Simulation summary

With r2SCAN+rVV10, we obtain for a surface Si atom (bonded to H and 2 Si, and to O of the adsorbate; 0.3 Å above the adsorbate-free surface's top heavy atom; one of 2 alike) beside reacted RuO4 (split into HO3Ru (with H from the slab, on Si) and O (on Si)) on hydrogen-terminated silicon (110) with one hydrogen atom on each outermost silicon atom (coverage = 0.80/nm2) (remark: other products may be lower) a bonded Si–H distance of 1.50 Å, a smallest bond length d(Si–Si) of 2.36 Å, a longest Si–Si bond of 2.38 Å and a r(Si_surf–O_ads) of 1.68 Å.